RuAgZn (P4/nmm) was studied in r²SCAN, where its hyperbolic window width equals 0.39 eV and its mean ε2 over 800–2500 nm (interband only, no Drude term) equals 39.

octalithium silicate (No. 185) was studied in r2SCAN + spin-orbit coupling, where its electronic band gap at the r2SCAN+SOC level equals 5.39 eV.

Within r²SCAN, SrMnPoO₆ (No. 149) is found to have an effective mass of electrons of 1.10 mₑ.

Within r²SCAN, Au6GaAl (I4/mmm) is found to have a density of states at the Fermi level of 0.34 per eV per atom.